{"compound": "LiNbO3 (LN)", "space_group": "R3c", "system": "LiNbO3-type structure, in tension along [2-1-10], other stresses relaxed", "method": "r2SCAN", "Cauchy stress at 1% tensile strain [GPa]": 1.74, "Cauchy stress at 2.5% tensile strain [GPa]": 4.13, "Cauchy stress at 5% tensile strain [GPa]": 7.69, "Cauchy stress at 6.2% tensile strain [GPa]": 9.09, "Cauchy stress at 7.5% tensile strain [GPa]": 10.1, "Cauchy stress at 8.1% tensile strain [GPa]": 10.4}
{"compound": "free pair of neutral technetium and ruthenium atoms", "system": "lowest electronic state found, head-on collision, by centre-of-mass energy", "method": "scalar-relativistic CCSD(T)", "remark": "not checked against measurements", "minimum internuclear distance at a collision energy of 3000 eV [Å]": 0.4845}
{"compound": "Nb2C (niobium subcarbide)", "space_group": "P-3m1", "system": "r2SCAN structure", "method": "LAK + Boltzmann transport with a constant mean free path", "remark": "not checked against measurements; the lattice has imaginary phonons at 295 K in one or more functionals", "transverse orbital magnetoresistance ratio averaged over three axes for field times mean free path of 100 T nm [%]": 2.2, "transverse orbital magnetoresistance ratio averaged over three axes for field times mean free path of 1000 T nm [%]": 82, "longitudinal orbital magnetoresistance Δρ/ρ at Bℓ = 100 T nm, averaged over three axes [%]": 1.6, "longitudinal orbital magnetoresistance Δρ/ρ at Bℓ = 1000 T nm, averaged over three axes [%]": 44}
{"compound": "gaseous Hf(SH)", "system": "name: (sulfanyl)hafnium", "method": "ωB97M-V//ωB97X-D3(BJ)", "remark": "not checked against measurements", "vertical detachment energy of the rearranged negative ion [eV]": 1.94}
{"compound": "a-Ta2O5 with a surface OH coverage of 4.7 per nm²", "system": "reaction O-[C4H12NSi]* + MoO2Cl2 → O-MoO2Cl* + [C4H12NSi]Cl at a full inhibitor layer of bis(dimethylamino)dimethylsilane (bound by SiMe2(NMe2)2 + H* → SiC4H12N* + C2H7N; 3.1 per nm²), less one molecule per cell,, 1.27 nm² cell", "method": "HSE06-D3(BJ)//r2SCAN+rVV10", "remark": "not checked against measurements; one patch of a glass that a learned potential made; the slab has a lower form", "apparent barrier (transition state vs. separated reactants) [eV]": 0.91, "energy barrier with respect to the adsorbed state [eV]": 1.48, "reaction energy from the separated reactants to the adsorbed products [eV]": -0.20, "overall reaction energy, separated reactants to separated products [eV]": -0.15}
{"compound": "gas-phase ion-pair formation e⁻ + EtPO3H2 → CH3CH2PO2OH⁺ (rearranged) + H⁻ + e⁻", "system": "parent molecule: ethylphosphonic acid", "method": "r2SCAN-D4//ωB97X-D3(BJ)", "remark": "not checked against measurements", "minimum energy thermochemically required for the reaction at 0 K [eV]": 11.42}
{"compound": "4H-carborundum", "system": "tungsten dopant on a silicon site, 4H polytype, quasi-cubic (k) Si site, charge +2, no free-carrier scattering, 1e20 defects/cm³, 300 K, relaxation-time approximation", "method": "PBEsol (partly with r2SCAN force constants) + T-matrix and Boltzmann transport", "remark": "the same calculation in r2SCAN missed its lab check on dopants that give free carriers; the defect's scattering is probably a little low; from a small supercell, whose images affect the defect strongly", "ν at 50% cumulative κ_L [THz]": 3.7, "mean free path below which phonons carry 50% of the heat [nm]": 120}
{"compound": "reaction Ru(CH2CHCHCH2)(PhEt)* → Ru(CH2CHCHCH2)* + PhEt* on Ru(10-15)", "system": "PhEt: ethylbenzene", "method": "rev-vdW-DF2", "remark": "this method missed its lab check; the path may rise further; only an estimate, as no saddle converged", "barrier height from the adsorbed reactant to the transition state [eV]": 0.11, "energy of the activated complex relative to the reactant in the gas phase [eV]": -4.41}
{"compound": "Cl-covered Ge(111)", "system": "reaction SiCl2(g) + Cl* → SiCl3* (insertion in a surface bond) at a surface Ge atom, 1.25 nm² cell", "method": "r2SCAN+rVV10", "remark": "not checked against measurements", "adsorption energy before reaction, E(adsorbed) − E(separated) [eV]": -0.28, "E(product) − E(separated reactants) [eV]": -1.69}
{"compound": "pristine W(110)", "system": "reaction Ru(chd)(CO)3 → Ru(chd)(CO)2* + CO* (Ru(chd)(CO)3 = tricarbonyl(1,3-cyclohexadiene)ruthenium), 1.13 nm² cell", "method": "r2SCAN+rVV10", "remark": "this method missed its lab check on barriers", "energy barrier with respect to the adsorbed state [eV]": 0.38, "apparent barrier (transition state vs. separated reactants) [eV]": -5.38}
{"compound": "gas-phase dissociative electron attachment e⁻ + GeMe3(OiPr) → GeMe2(OiPr) + CH3⁻", "method": "ωB97M-V//ωB97X-D3(BJ)", "remark": "not checked against measurements", "minimum energy thermochemically required for the reaction at 0 K [eV]": 3.36}
{"compound": "reactant complex of the gas-phase protolysis WH2Cp2 + HI → WH2CpI + CpH", "system": "singlet", "method": "ωB97X-D3(BJ)", "H-C internuclear distance for the bond formed in going from reactants to products [Å]": 2.71, "H-C MBO (bond formed on reaction)": 0.00}
{"compound": "Al(OiPr)3 adsorbed on α-cristobalite SiO2(101) with 4.9 single silanols per nm²", "system": "coverage 0.61 per nm², intact", "method": "r2SCAN+rVV10", "surface deformation energy [eV]": 0.39, "deformation energy of the adsorbate [eV]": 0.59, "interaction energy between the deformed adsorbate and the deformed surface [eV]": -3.12, "nonlocal correlation contribution to the adsorption energy (dispersion) [eV]": -0.57}
{"compound": "a (111) superlattice of rock-salt MgO and BeO", "system": "4 and 2 cation planes in turn, stress-free", "method": "PBEsol", "remark": "not checked against measurements; the rock-salt cell is partly reconstructed", "formation energy from 0.667 MgO (rock salt) + 0.333 BeO (wurtzite) [meV per formula unit]": 231.5}
{"compound": "an O vacancy near the interface of SiO2 on 4H-SiC(11-20)", "system": "4.9 Å into the amorphous SiO2 from interface 1, at a site bonded to 2 Si", "method": "HSE06", "remark": "one site in one model; this method missed its lab check", "isotropic hyperfine coupling constant A_iso of the 29Si nucleus with the most spin density, charge state +1 [MHz]": -1119.1}
{"compound": "NH3 adsorbate on the clean (111) surface of silver", "system": "coverage 0.87 per nm², intact", "method": "RPBE", "remark": "the same calculation in r2SCAN+rVV10 missed its lab check", "E_ad (negative values indicate attraction to the surface) [eV]": -0.15}
{"compound": "amorphous In-Ga oxide (In:Ga = 1:1)", "system": "O atom (neighbours Ga at 1.83 Å (which has 4 O), In at 2.11 Å (6 O), In at 2.12 Å (5 O); 2.74 Å from the defect) at an O vacancy holding one H (charge +1; as H on metal; the missing O was bonded to 2 In and 1 Ga; nearest metals Ga at 1.7 Å, In at 2.1 Å, In at 2.8 Å, Ga at 3.1 Å and Ga at 3.2 Å)", "method": "HSE06 ΔSCF on r2SCAN geometries", "remark": "not checked against measurements; a learned potential made the glass; without the cell's charged background, about 0.2 eV higher per unit of positive charge", "ΔBE(O 1s) relative to the O mean in the defect-free film [eV]": 0.06}
{"compound": "alpha-Al2O3", "space_group": "R-3c", "system": "P on Al's site, charge 0, C3 symmetry, atom: the defect's P, with 3 O as neighbours", "method": "RPBE at r2SCAN's lattice", "Einstein frequency along the stiffest axis (all other atoms fixed, 80-site supercell, single k-point) [cm-1]": 417}
{"compound": "beta-Ga2O3", "space_group": "C2/m", "system": "vacancy of Ga, charge 0, spin 1/2, on the Ga site with 4 O at a mean 1.84 Å, about C1 symmetry, nucleus: Ga with 6 O at 1.92 to 2.20 Å, 2.2 Å from the atom with the most spin", "method": "PBEsol on HSE06 geometries", "remark": "this charge is never the stable one; the sign means little, as η is near 1", "C_Q(⁶⁹Ga) [MHz]": -18.0}
{"compound": "elementary step *Ti(NH)Cl3 → *Ti(HCl)NCl2 on the N/Ti-terminated (100) surface of TiN", "method": "optB88-vdW//rev-vdW-DF2", "remark": "this method puts whole depositions too far uphill; a bond is so stretched that an adsorbate may be little more than its pieces", "reaction energy at infinite separation of the adsorbed species [eV]": 2.31}
{"compound": "the aqueous oxidation of the Ge-Ge bond of GeH2F-GeH3 (a cluster model of germanium) by peracetic acid", "system": "3 further explicit waters, etchant at 1 mol/L, multistep oxidation", "method": "PBE0-D3(BJ)/SMD//B3LYP-D4", "remark": "this method missed its lab check; ωB97M-V's barriers for Ge and SiGe are far above those from measured etch rates", "Δ‡G at 25 °C (greatest increase from the reactants or any preceding local minimum) [kJ/mol]": 106.9, "lg(k/s⁻¹) per bond from Eyring theory at 25 °C and c(etchant) = 1 mol/L": -5.9}
{"compound": "β-Si3N4(0001) with 6.0 NH2 and 6.0 NH per nm²", "system": "N atom (in CH5InN; bonded to 2 H and In; accepting 2 H bonds from N) of the adsorbed product of the step N-InMe2* + NH3 → N-InMe(NH2)* + CH4 (earlier: InMe3 binds at N-H and loses Me as CH4), coverage 0.67 per nm²", "method": "PBEsol ΔSCF on r2SCAN+rVV10 geometries", "remark": "not checked against measurements; the product may have lower forms", "XPS chemical shift of N 1s vs. N bonded to 3 H in NH3(g) [eV]": -3.79}
{"compound": "amorphous In-Ga-Zn-O (In:Ga:Zn = 1:1:2)", "system": "O atom (bonded to 2 In, 1 Ga and 1 Zn at 1.90 to 2.27 Å), defect-free, quenched sample 5", "method": "HSE06 on r2SCAN geometries", "remark": "such values missed their lab check; a learned potential made the glass", "C_Q(¹⁷O) [MHz]": 2.91}
{"compound": "zinc-blende SiGe", "space_group": "F-43m", "system": "interstitial Si, an ordered alloy, charge +1, spin 1/2, about C1 symmetry, nucleus: Ge with 3 Si at 2.37 to 2.44 Å and 1 Ge at 2.49 Å, 3.5 Å from the atom with the most spin", "method": "HSE06", "remark": "this charge is never the stable one; sensitive to the k-mesh; the isotropic part lacks core polarization", "⁷³Ge hyperfine principal value A_1 (ordered by increasing magnitude) [MHz]": -14.3, "intermediate-magnitude principal value of the ⁷³Ge hyperfine tensor [MHz]": -14.6, "germanium-73 hyperfine interaction along the principal axis of strongest coupling [MHz]": -33.6}